Calculated properties

Crystal	Symmetry	Case	Functional	Remark	Result
AlAgGeSeS3	#1	-	DFT (PBEsol)	-	average high-frequency dielectric constant 7.233; n_avg (long-wavelength limit, mean over directions) 2.689
Mg4TeS2Se	#25	-	DFT (PBEsol)	-	average high-frequency dielectric constant 4.758; n_avg (long-wavelength limit, mean over directions) 2.181
KMgZnBO3Br2	R3	-	r2SCAN+D3(BJ)	-	average high-frequency dielectric constant 2.419; n_avg (long-wavelength limit, mean over directions) 1.556; ne − no 0.017
BaSrAg2S2Se	Cm	-	DFT (PBEsol)	doubtful	average high-frequency dielectric constant 7.412; n_avg (long-wavelength limit, mean over directions) 2.723
ScRbTe2	#166	+1% [1-100] uniaxial strain	DFT (PBEsol)	doubtful	average high-frequency dielectric constant 8.339; n_avg (long-wavelength limit, mean over directions) 2.888
BiCuSrTe3	#11	-	DFT (PBEsol)	doubtful	average high-frequency dielectric constant 13.34; isotropic average of the lattice thermal conductivity tensor at 300 K 0.808 W/(m·K); mean phonon thermal conductivity κph at 300 K, excluding phonon-isotope scattering 0.809 W/(m·K); n_avg (long-wavelength limit, mean over directions) 3.652
Bi2RbNaTe4	#5	-	DFT (PBEsol)	doubtful	average high-frequency dielectric constant 11.81; n_avg (long-wavelength limit, mean over directions) 3.436
Al3In2PAs4	#119	strained +3.6% in shear between [001] and [100]	r2SCAN+D3(BJ)-ATM	-	average high-frequency dielectric constant 9.303; n_avg (long-wavelength limit, mean over directions) 3.050